Calculated properties

formula	symmetry	theory	remark	result
GeClI	Pnma	r2SCAN+rVV10	without LO-TO splitting	ω_max(Γ) 298 cm^-1
Pt2SnPdSe8	P-1	HSE06+D3(BJ)	-	mean density of states in a window of roughly ±0.4 eV centred on EF 0.145 states/eV per atom; PtPdSe4–PtSnSe4 mixing energy (C2/m endmembers as reference) 7.503 meV atom⁻¹